Task: estimate the HSE06 hybrid DFT result for Ag2ZnSiTe4 (I-4).
Answer: lattice thermal conductivity in its best direction at 300 K by the Boltzmann equation in HSE06 1.41 W/(m K)

Q: What does HSE06 hybrid DFT give for ScAlN2 (Pmc21)?
A: The lattice thermal conductivity in its best direction at 300 K by the Boltzmann equation in HSE06 is 61.41 W/(m K) and the rise in the lattice thermal conductivity in HSE06 at 300 K with one isotope of each element is 0.08 %.

Q: What does HSE06 hybrid DFT give for clinoenstatite-type magnesium metagermanate (temperature: 300)?
A: The lattice thermal conductivity in its best direction at 300 K by the Boltzmann equation in HSE06 is 15.85 W/(m K), the mean lattice thermal conductivity with one isotope of each element at 300 K by the Boltzmann equation in HSE06 is 11.11 W/(m K), the share of the heat-carrying phonons' scattering that is by four-phonon collisions at 300 K by the Boltzmann equation in HSE06 is 3.8 %, the free path beyond which half of the heat is carried at 300 K by the Boltzmann equation in HSE06 is 66.1 nm, the lattice thermal conductivity along a at 300 K by the Boltzmann equation in HSE06 is 9.12 W/(m K) and the lattice thermal conductivity along b at 300 K by the Boltzmann equation in HSE06 is 8.26 W/(m K).

Task: estimate the HSE06 hybrid DFT result for pyrochlore yttrium digermanate (Fd-3m).
Answer: lattice thermal conductivity in its best direction at 300 K by the Boltzmann equation in HSE06 6.33 W/(m K)

Q: What does HSE06 hybrid DFT give for Ag2GaAlTe4 (I-4)?
A: The lattice thermal conductivity in its best direction at 300 K by the Boltzmann equation in HSE06 is 2.03 W/(m K).

Q: What does HSE06 hybrid DFT give for Zn2OS (I-42d)?
A: The lattice thermal conductivity in its best direction at 300 K by the Boltzmann equation in HSE06 is 20.96 W/(m K).

Task: estimate the HSE06 hybrid DFT result for TiV2O6 (Cm) (temperature: 300) (remark: without scattering by spins).
Answer: lattice thermal conductivity in its best direction at 300 K by the Boltzmann equation in HSE06 9.87 W/(m K), mean lattice thermal conductivity with one isotope of each element at 300 K by the Boltzmann equation in HSE06 8.25 W/(m K), lattice thermal conductivity along a at 300 K by the Boltzmann equation in HSE06 6.63 W/(m K), lattice thermal conductivity along b at 300 K by the Boltzmann equation in HSE06 9.87 W/(m K) and lattice thermal conductivity along c at 300 K by the Boltzmann equation in HSE06 8.95 W/(m K)

Task: estimate the HSE06 hybrid DFT result for wurtz-kesterite CZSiS.
Answer: lattice thermal conductivity in its best direction at 300 K by the Boltzmann equation in HSE06 5.25 W/(m K)

Q: What does HSE06 hybrid DFT give for manganese tungsten oxide (P2/c) (temperature: 300) (remark: without scattering by spins)?
A: The lattice thermal conductivity in its best direction at 300 K by the Boltzmann equation in HSE06 is 6.44 W/(m K), the mean lattice thermal conductivity with one isotope of each element at 300 K by the Boltzmann equation in HSE06 is 4.44 W/(m K), the lattice thermal conductivity along a at 300 K by the Boltzmann equation in HSE06 is 4.14 W/(m K), the lattice thermal conductivity along b at 300 K by the Boltzmann equation in HSE06 is 2.73 W/(m K) and the lattice thermal conductivity along c at 300 K by the Boltzmann equation in HSE06 is 6.39 W/(m K).

Task: estimate the HSE06 hybrid DFT result for Y3GaO6 (R-3) (temperature: 300).
Answer: lattice thermal conductivity in its best direction at 300 K by the Boltzmann equation in HSE06 8.43 W/(m K), mean lattice thermal conductivity with one isotope of each element at 300 K by the Boltzmann equation in HSE06 8.05 W/(m K), share of the heat-carrying phonons' scattering that is by four-phonon collisions at 300 K by the Boltzmann equation in HSE06 3.1 %, free path beyond which half of the heat is carried at 300 K by the Boltzmann equation in HSE06 57.5 nm, lattice thermal conductivity along a at 300 K by the Boltzmann equation in HSE06 8.43 W/(m K) and lattice thermal conductivity along b at 300 K by the Boltzmann equation in HSE06 8.43 W/(m K)

Q: What does HSE06 hybrid DFT give for CoScTe (F-43m) (temperature: 300)?
A: The lattice thermal conductivity in its best direction at 300 K by the Boltzmann equation in HSE06 is 16.81 W/(m K), the mean lattice thermal conductivity with one isotope of each element at 300 K by the Boltzmann equation in HSE06 is 17.65 W/(m K), the share of the heat-carrying phonons' scattering that is by four-phonon collisions at 300 K by the Boltzmann equation in HSE06 is 4.7 %, the free path beyond which half of the heat is carried at 300 K by the Boltzmann equation in HSE06 is 45.5 nm, the lattice thermal conductivity along a at 300 K by the Boltzmann equation in HSE06 is 16.81 W/(m K) and the lattice thermal conductivity along b at 300 K by the Boltzmann equation in HSE06 is 16.81 W/(m K).

Q: What does HSE06 hybrid DFT give for Ho3CuGeS7 (P63)?
A: The lattice thermal conductivity in its best direction at 300 K by the Boltzmann equation in HSE06 is 2.01 W/(m K).

Task: estimate the HSE06 hybrid DFT result for CaCu2O4 (I41/a).
Answer: lattice thermal conductivity in its best direction at 300 K by the Boltzmann equation in HSE06 18.72 W/(m K) and rise in the lattice thermal conductivity in HSE06 at 300 K with one isotope of each element 1.18 %

Task: estimate the HSE06 hybrid DFT result for LiTa3O8 (P21/c) (temperature: 300).
Answer: lattice thermal conductivity in its best direction at 300 K by the Boltzmann equation in HSE06 3.38 W/(m K), mean lattice thermal conductivity with one isotope of each element at 300 K by the Boltzmann equation in HSE06 2.90 W/(m K), share of the heat-carrying phonons' scattering that is by four-phonon collisions at 300 K by the Boltzmann equation in HSE06 5.9 %, free path beyond which half of the heat is carried at 300 K by the Boltzmann equation in HSE06 25.5 nm, lattice thermal conductivity along a at 300 K by the Boltzmann equation in HSE06 2.77 W/(m K) and lattice thermal conductivity along b at 300 K by the Boltzmann equation in HSE06 3.38 W/(m K)

Q: What does HSE06 hybrid DFT give for Zn3BeS4 (I-42m) (temperature: 300)?
A: The lattice thermal conductivity in its best direction at 300 K by the Boltzmann equation in HSE06 is 19.72 W/(m K), the mean lattice thermal conductivity with one isotope of each element at 300 K by the Boltzmann equation in HSE06 is 19.89 W/(m K), the share of the heat-carrying phonons' scattering that is by four-phonon collisions at 300 K by the Boltzmann equation in HSE06 is 8.8 %, the free path beyond which half of the heat is carried at 300 K by the Boltzmann equation in HSE06 is 230.3 nm, the lattice thermal conductivity along a at 300 K by the Boltzmann equation in HSE06 is 18.18 W/(m K) and the lattice thermal conductivity along b at 300 K by the Boltzmann equation in HSE06 is 18.18 W/(m K).

Q: What does HSE06 hybrid DFT give for ScAsTe (P4/nmm) (temperature: 300) (remark: without scattering by electrons; metallic, and in good metals electrons carry most of the heat; the lattice part leaves out scattering by electrons, so may be too high)?
A: The lattice thermal conductivity in its best direction at 300 K by the Boltzmann equation in HSE06 is 4.63 W/(m K), the mean lattice thermal conductivity with one isotope of each element at 300 K by the Boltzmann equation in HSE06 is 3.64 W/(m K), the lattice thermal conductivity along a at 300 K by the Boltzmann equation in HSE06 is 4.63 W/(m K), the lattice thermal conductivity along b at 300 K by the Boltzmann equation in HSE06 is 4.63 W/(m K) and the lattice thermal conductivity along c at 300 K by the Boltzmann equation in HSE06 is 1.53 W/(m K).

Task: estimate the HSE06 hybrid DFT result for lanthanum magnesium titanate (P21/c).
Answer: lattice thermal conductivity in its best direction at 300 K by the Boltzmann equation in HSE06 4.87 W/(m K)

Task: estimate the HSE06 hybrid DFT result for SrGe2O5 (Cmce) (temperature: 300).
Answer: lattice thermal conductivity in its best direction at 300 K by the Boltzmann equation in HSE06 3.51 W/(m K), mean lattice thermal conductivity with one isotope of each element at 300 K by the Boltzmann equation in HSE06 2.24 W/(m K), share of the heat-carrying phonons' scattering that is by four-phonon collisions at 300 K by the Boltzmann equation in HSE06 18.5 %, free path beyond which half of the heat is carried at 300 K by the Boltzmann equation in HSE06 3.1 nm, lattice thermal conductivity along a at 300 K by the Boltzmann equation in HSE06 3.51 W/(m K) and lattice thermal conductivity along b at 300 K by the Boltzmann equation in HSE06 1.92 W/(m K)

Q: What does HSE06 hybrid DFT give for calcite-type gallium orthoborate?
A: The lattice thermal conductivity in its best direction at 300 K by the Boltzmann equation in HSE06 is 15.89 W/(m K).

Q: What does HSE06+D3 give for ZrSnTe4 (Cmc21) (temperature: 300) (remark: k-mesh untested)?
A: The lattice thermal conductivity in its best direction at 300 K by the Boltzmann equation in HSE06 is 5.81 W/(m K), the mean lattice thermal conductivity with one isotope of each element at 300 K by the Boltzmann equation in HSE06 is 3.21 W/(m K), the lattice thermal conductivity along a at 300 K by the Boltzmann equation in HSE06 is 5.81 W/(m K), the lattice thermal conductivity along b at 300 K by the Boltzmann equation in HSE06 is 1.37 W/(m K) and the lattice thermal conductivity along c at 300 K by the Boltzmann equation in HSE06 is 2.30 W/(m K).

Task: estimate the HSE06 hybrid DFT result for MgHg4S5 (I-4m2).
Answer: lattice thermal conductivity in its best direction at 300 K by the Boltzmann equation in HSE06 1.85 W/(m K)

Q: What does HSE06 hybrid DFT give for MgZrN2 (R-3m)?
A: The lattice thermal conductivity in its best direction at 300 K by the Boltzmann equation in HSE06 is 19.39 W/(m K).

Task: estimate the HSE06 hybrid DFT result for ilmenite-type ZnGeO3 (R-3).
Answer: lattice thermal conductivity in its best direction at 300 K by the Boltzmann equation in HSE06 10.17 W/(m K)

Task: estimate the HSE06 hybrid DFT result for Mg2SeS (P-4m2).
Answer: lattice thermal conductivity in its best direction at 300 K by the Boltzmann equation in HSE06 21.17 W/(m K)